crystal, system, functional, remark, product bond length r(Zn–O) for the newly formed bond [Å]
"InGaZnO4 (amorphous, OH coverage 6.9 nm⁻²)", "reaction O-H* + ZnMe2 → O-ZnMe* + CH4 (first ligand exchange), simulation cell of area 1.16 nm²", r2SCAN+rVV10, one patch of a glass that a learned potential made, 1.87